| formula | system | theory | remark | result |
|---|---|---|---|---|
| pristine TiN(100) | reaction [C6H6N]* + ZnEt2 → Et* + [C6H6N]ZnEt (ZnEt2 = diethylzinc) at a full inhibitor layer of aniline (bound by aniline → C6H6N* + ½ H2; 4.5 per nm²), lateral cell area 1.78 nm², under 10 Pa of gas | transition-state theory on r2SCAN+rVV10 | not checked against measurements; from a constrained structure, not a true saddle; with estimated vibrations | log10(r_net / s⁻¹) per site at 150 °C, competing reactions neglected -17.2; log10(r_net / s⁻¹) per site at 250 °C, competing reactions neglected -13.7; log10(r_net / s⁻¹) per site at 350 °C, competing reactions neglected -11.4 |
| amorphous HfO2 with 6.7 OH per nm² | reaction [C4H7O2]* + Hf(NMe2)4 → NMe2* + [C4H7O2]Hf(NMe2)3* (Hf(NMe2)4 = tetrakis(dimethylamido)hafnium) at a full inhibitor layer of butanoic acid (bound by nPrCOOH + OH* → C4H7O2* + H2O; 5.0 per nm²), 1.19 nm² cell, gas at 10 Pa | transition-state theory on ωB97M-V//r2SCAN+rVV10 | not checked against measurements; from a constrained structure, not a true saddle; one patch of a glass that a learned potential made; with estimated vibrations | Arrhenius activation energy for reaction from the adsorbed state (250 °C) 2.98 eV; log10 of the surface reaction rate constant relative to the adsorbed state, k in s⁻¹, T = 250 °C -21.2; base-10 logarithm of the reactive sticking coefficient, 250 °C -33.6 |